First-principles data

| Compound | System | Theory | Remark | Direct multiphonon electron capture cross-section at 300 K, charge state 0 [cm²] |
|---|---|---|---|---|
| 4H-SiC | Ge<sub>Si</sub>-H<sub>i</sub> complex, quasi-cubic Si site, spin moment 1 μB in charge state 0 and 0 μB in charge state -1 | DD-r²SCAN + one-dimensional multiphonon theory with HSE06 coupling | one charge is never the lowest (negative U); the pair isn't bound at some charges; such values missed their lab check badly, and real capture can be far faster | 2.3e-20 |